First-principles data

When SiMe2(NMe2)2 adsorbed on bare θ-TaN(0001), ending in Ta (coverage 1.12 per nm², intact) is calculated with r2SCAN+rVV10 (remark: the surface is metastable, as it has a lower form; at best metastable, as a reacted form is lower in r2SCAN+rVV10), the deformation energy of the surface is 0.29 eV, the ΔE_def of the adsorbate is 4.03 eV, the interaction energy between the distorted adsorbate and distorted surface is -6.32 eV and the E_ads,nl (nonlocal dispersion part of the adsorption energy) is -1.08 eV.